Computed values

Within ωB97M-V//PBE0-D3(BJ), the gas-phase reaction Ge(Me-amd)2 + H2O → Ge(OH)(Me-amd) + HMe-amd (Me-amd: N,N'-dimethylacetamidinato) (remark: not checked against measurements) is found to have a reaction enthalpy ΔHr at T = 298 K of -17.3 kJ/mol, a Gibbs energy change on reaction at 298 K and 1 bar of -26 kJ/mol, a Gibbs energy change on reaction at 500 K and 1 bar of -35 kJ/mol and a Gibbs energy change on reaction at 700 K and 1 bar of -45 kJ/mol. the gas-phase dissociative ionization e⁻ + BCl2(OMe) → BCl2 + OCH3⁺ (rearranged) + 2 e⁻ was studied in CCSD(T)//ωB97X-D3(BJ) (remark: not checked against measurements), where its thermochemical onset at 0 K equals 13.00 eV. Within r²SCAN-D4//ωB97X-D3(BJ), the gas-phase dissociative ionization e⁻ + MoCl3(OtBu) → MoCl3⁺ + OtBu + 2 e⁻ (remark: not checked against measurements) is found to have a thermochemical onset at 0 K of 12.33 eV. the gas-phase reaction BH2(NMe2) → BH(NMe2) + H was studied in a collision-limit estimate on ωB97M-V//PBE0-D3(BJ) (remark: not checked against measurements), where its log10 of an upper bound on the high-pressure rate constant in s⁻¹ at 200 °C equals -32.5, its log10 of an upper bound on the high-pressure rate constant in s⁻¹ at 300 °C equals -23.8 and its log10 of an upper bound on the high-pressure rate constant in s⁻¹ at 400 °C equals -17.7. gaseous MeSO3H (name: methanesulfonic acid) was studied in r²SCAN-D4//ωB97X-D3(BJ) (remark: not checked against measurements), where its adiabatic electron affinity (anion is a weakly bound complex of fragments) equals 0.16 eV and its anion VDE (anion is a weakly bound complex of fragments) equals 3.56 eV. Within scalar-relativistic ωB97M-V, an isolated neutral Mg–Cd atom pair (lowest electronic state found, head-on collision, vs. center-of-mass energy) (remark: not checked against measurements) is found to have a distance of closest approach at 1 eV of 2.391 Å, a distance of closest approach at 3 eV of 2.027 Å, a distance of closest approach at 10 eV of 1.624 Å, a distance of closest approach at 30 eV of 1.299 Å, a distance of closest approach at 100 eV of 1.008 Å and a distance of closest approach at 300 eV of 0.757 Å. Within r²SCAN+rVV10, a free-standing (101) slab of tetragonal (P42/nmc) HfO₂ with 6 cation layers (hkl for a 3.6 × 3.6 × 5.2 Å cell, adsorbate-free, 2 Hf → Nd substitution + 1 O vacancy per 45 Å² cell, Nd in cation layer 1 from the surface) (remark: not checked against measurements; the doped film is only metastable; the k-mesh can miss a band edge; 4f levels left out) is found to have an ionisation energy at the face closer to the dopants of 6.85 eV, an ionization energy at the surface far from the dopants of 7.16 eV, a depth of the conduction band minimum below the vacuum level of the face near the dopants of 2.29 eV, a χ (surface far from the dopants) of 2.60 eV and a calculated bandgap energy (counting any surface states) of 4.56 eV. Within r²SCAN+rVV10//rev-vdW-DF2, the splitting of adsorbed CH₃NH into adsorbed CH₂NH and one hydrogen adatom on the silicon-terminated (210) face of TiSi (axis lengths b < c < a) (remark: not checked against measurements) is found to have a ΔrE for separately adsorbed species of 0.40 eV.